First-principles data

Formula  Symmetry  Case  Theory  Relative volume change [%]
PdAu2In3  R3m  at 8 GPa  DFT-r2SCAN  -7.134
LaScAl2O6  P4/mmm  at 10 GPa  DFT-PBE  -4.518
WSiC2  P3m1  at 16 GPa  DFT-PBEsol  -5.764
Mg2CdZnO4 (magnesium cadmium zinc oxide)  R3m, No. 160  P = 3 GPa  DFT-PBE  -1.946